At the r2SCAN-D4/SMD//B3LYP-D4 level, the aqueous cleavage of the Sn-O bond of SnF3-OSn(OH)3 (a cluster model of SnO2) by OH⁻ (3 further explicit waters, etchant at 1 mol/L, hydrolysis) (remark: this method missed its lab check; the metal has fewer neighbors than in many solids, so may react far more easily than its film; the metal may hold too few waters; ωB97M-V's barriers on metals are below measured ones; forms with a further bridge, which can be much lower, were left out) shows a Gibbs energy barrier at 25 °C (largest rise from the reactants or any minimum reached first) of 73.2 kJ/mol and a log10 of the Eyring rate per bond in s⁻¹ (25 °C, 1 mol/L of etchant) of 0.0.
At the r2SCAN-D4/SMD//B3LYP-D4 level, cleavage of Zr-O in Zr(OH)$_{3}$-OZr(OH)$_{3}$ by HOOC-COOH in water, Zr(OH)$_{3}$-OZr(OH)$_{3}$ being a cluster model of ZrO$_{2}$ (3 further explicit waters, etchant at 1 mol/L, a second alternative to the lowest path found, a path on which the metal first binds the new group) (remark: this method missed its lab check; the vibrations don't confirm a saddle; the metal has fewer neighbors than in many solids, so may react far more easily than its film; the metal may hold too few waters; ωB97M-V's barriers on metals are below measured ones; forms with a further bridge, which can be much lower, were left out) shows a Gibbs energy barrier at 25 °C (largest rise from the reactants or any minimum reached first) of 48.8 kJ/mol.
At the PBE0-D3(BJ)/SMD//B3LYP-D4 level, the aqueous cleavage of the Si-C bond of SiH-CH2 at a corner of the cage Si4(CH2)6, whose other corners bear H (a cluster model of SiC) by water (+3 explicit H2O, pure H2O, associative) (remark: this method missed its lab check) shows a Gibbs energy barrier at 25 °C (largest rise from the reactants or any minimum reached first) of 215.8 kJ/mol and a log10 of the Eyring rate per bond in s⁻¹ (25 °C, in pure water) of -25.0.
According to r2SCAN-D4/SMD//B3LYP-D4, the aqueous reaction of the HF$_{2}$⁻ ion with B(OH)$_{2}$-OSi(OH)$_{3}$ (a model cluster for borosilicate glass) that breaks the B–O bond (1 M etchant, 4 more waters treated explicitly, associative channel) (remark: this method missed its lab check) has a Gibbs energy barrier at 25 °C (largest rise from the reactants or any minimum reached first) of 29.9 kJ/mol and a log10 of the Eyring rate per bond in s⁻¹ (25 °C, 1 mol/L of etchant) of 7.6.
According to ωB97M-V/SMD//B3LYP-D4, the oxidation by aqueous H$_{2}$O$_{2}$ plus F⁻ anion of the Si-Si back bond of SiH$_{2}$-Si on an edge of an H-capped Si10 cluster ((100) model) (multi-step oxidation pathway, 3 extra explicit waters, 1 mol L⁻¹ pre-associated etchant) (remark: this method missed its lab check) has a Gibbs energy barrier at 25 °C (largest rise from the reactants or any minimum reached first) of 97.9 kJ/mol and a log10 of the Eyring rate per bond in s⁻¹ (25 °C, 1 mol/L of preassociated etchant) of -4.4.
At the r2SCAN-D4/SMD//B3LYP-D4 level, hydrolytic cleavage of the silicon–nitrogen bond of the SiBN model compound SiF$_{3}$-NHBH$_{2}$ by H$_{3}$O⁺ in aqueous acid (1 M etchant, 3 more waters treated explicitly, associative channel) (remark: this method missed its lab check; probably too high, as the hydronium must stay beside the bond; ωB97M-V's Si-N barriers are far below those from measured etch rates) shows a Gibbs energy barrier at 25 °C (largest rise from the reactants or any minimum reached first) of 89.0 kJ/mol and a log10 of the Eyring rate per bond in s⁻¹ (25 °C, 1 mol/L of etchant) of -2.8.
According to ωB97M-V/SMD//B3LYP-D4, the aqueous cleavage of the Ti-N bond of TiF3-NHTi(OH)3 (a cluster model of the oxidised surface of a nitride of Ti) by HCl (3 further explicit waters, etchant at 1 mol/L, its parts already together, a path on which the metal first binds the new group) (remark: this method missed its lab check; the metal has fewer neighbors than in many solids, so may react far more easily than its film; the metal may hold too few waters; ωB97M-V's barriers on metals are below measured ones; forms with a further bridge, which can be much lower, were left out) has a Gibbs energy barrier at 25 °C (largest rise from the reactants or any minimum reached first) of 38.0 kJ/mol and a log10 of the Eyring rate per bond in s⁻¹ (25 °C, 1 mol/L of preassociated etchant) of 6.1.
According to ωB97M-V/C-PCM//B3LYP-D4, aqueous Si-N bond rupture in the Si(OSiH$_{3}$)(NH$_{2}$)$_{2}$-NHSiH$_{3}$ cluster model of Si oxynitride with H$_{3}$PO$_{4}$ and H$_{3}$O⁺ as co-reactants (associative reaction path, 1 M etchant as a preformed complex, 3 added explicit waters) (remark: this method missed its lab check; probably overstates the barrier, as another protonated group would leave first; ωB97M-V's Si-N barriers are far below those from measured etch rates) has a Gibbs energy barrier at 25 °C (largest rise from the reactants or any minimum reached first) of 46.7 kJ/mol and a log10 of the Eyring rate per bond in s⁻¹ (25 °C, 1 mol/L of preassociated etchant) of 4.6.
According to DLPNO-CCSD(T)/CBS//B3LYP-D4 plus ωB97M-V/SMD solvation, Si-C bond breaking by HF$_{2}$⁻ in the water-solvated Si(OH)$_{3}$-CH$_{3}$ cluster model of a low-permittivity organosilicate (+1 explicit H2O, [etchant] = 1 M, associative route) (remark: this method missed its lab check; B3LYP-D4 and ωB97M-V disagree, so the saddle may be misplaced; with so few waters the barrier may be far off) has a Gibbs energy barrier at 25 °C (largest rise from the reactants or any minimum reached first) of 152.3 kJ/mol and a log10 of the Eyring rate per bond in s⁻¹ (25 °C, 1 mol/L of etchant) of -13.9.
According to ωB97M-V/C-PCM//B3LYP-D4, hydrolytic cleavage of the silicon–oxygen bond of the SiO$_{2}$ model compound Si(OSiH$_{3}$)$_{2}$F-OSiH$_{3}$ by H$_{3}$O⁺ in aqueous acid (3 additional explicit water molecules, 1 M etchant, associative pathway, not the lowest path found) (remark: this method missed its lab check; probably too high, as the hydronium must stay beside the bond) has a Gibbs energy barrier at 25 °C (largest rise from the reactants or any minimum reached first) of 106.2 kJ/mol.
According to ωB97M-V/SMD//B3LYP-D4, the aqueous cleavage of the Ge-H bond of GeH2(GeH3)-H (a cluster model of germanium) by water (helped by NH3) (3 further explicit waters, etchant at 1 mol/L, direct path with no adduct) (remark: this method missed its lab check; ωB97M-V's barriers for Ge and SiGe are far above those from measured etch rates) has a Gibbs energy barrier at 25 °C (largest rise from the reactants or any minimum reached first) of 149.9 kJ/mol, a log10 of the Eyring rate per bond in s⁻¹ (25 °C, 1 mol/L of etchant) of -13.5 and a log10 of the second-order Eyring rate constant per bond in L mol⁻¹ s⁻¹ (25 °C, dilute limit) of -13.5.
At the r2SCAN-D4/SMD//B3LYP-D4 level, aqueous Al-N scission with HBr as the etching species (Al(OH)$_{2}$(H$_{2}$O)-NHAl(OH)$_{2}$(H$_{2}$O) cluster for AlN) (3 extra explicit H2O, [preassociated etchant] = 1 M, via initial coordination of the entering group to the metal) (remark: this method missed its lab check; the metal has fewer neighbors than in many solids, so may react far more easily than its film; the metal may hold too few waters; ωB97M-V's barriers on metals are below measured ones; forms with a further bridge, which can be much lower, were left out) shows a Gibbs energy barrier at 25 °C (largest rise from the reactants or any minimum reached first) of 75.7 kJ/mol and a log10 of the Eyring rate per bond in s⁻¹ (25 °C, 1 mol/L of preassociated etchant) of -0.5.
According to LC-ωPBE-D3(BJ)/SMD//B3LYP-D4, the reaction of the H$_{2}$F$_{3}$⁻ anion with Si(CH$_{3}$)(OH)$_{2}$–NHSiH$_{3}$ (model compound for SiCN) that cleaves the Si–N linkage in water (1 M etchant, 3 more waters treated explicitly, associative channel) (remark: this method missed its lab check; ωB97M-V's Si-N barriers are far below those from measured etch rates) has a Gibbs energy barrier at 25 °C (largest rise from the reactants or any minimum reached first) of 59.1 kJ/mol and a log10 of the Eyring rate per bond in s⁻¹ (25 °C, 1 mol/L of etchant) of 2.4.
At the LC-ωPBE-D3(BJ)/SMD//B3LYP-D4 level, the aqueous cleavage of the Ge-O bond of Ge(GeH3)3-OH (a cluster model of germanium) by water (+3 explicit H2O, pure H2O, associative) (remark: this method missed its lab check) shows a Gibbs energy barrier at 25 °C (largest rise from the reactants or any minimum reached first) of 108.3 kJ/mol and a log10 of the Eyring rate per bond in s⁻¹ (25 °C, in pure water) of -6.2.
At the DLPNO-CCSD(T)/CBS//B3LYP-D4 plus ωB97M-V/SMD solvation level, the aqueous cleavage of the Si-Si bond of Si(SiH3)F2-SiH3 (a cluster model of silicon) by water (4 further explicit waters, in pure water, associative path) (remark: this method missed its lab check) shows a Gibbs energy barrier at 25 °C (largest rise from the reactants or any minimum reached first) of 89.4 kJ/mol and a log10 of the Eyring rate per bond in s⁻¹ (25 °C, in pure water) of -2.9.
According to ωB97M-V/SMD//B3LYP-D4, the breaking of the Si–O bond by an aqueous H$_{2}$F$_{3}$⁻ ion in a Si(NH$_{2}$)(OH)$_{2}$-OSiH$_{3}$ cluster representing silicon oxynitride (1 M etchant, 3 more waters treated explicitly, associative channel) (remark: this method missed its lab check; probably overstates the barrier, as another protonated group would leave first) has a Gibbs energy barrier at 25 °C (largest rise from the reactants or any minimum reached first) of 39.9 kJ/mol and a log10 of the Eyring rate per bond in s⁻¹ (25 °C, 1 mol/L of etchant) of 5.8.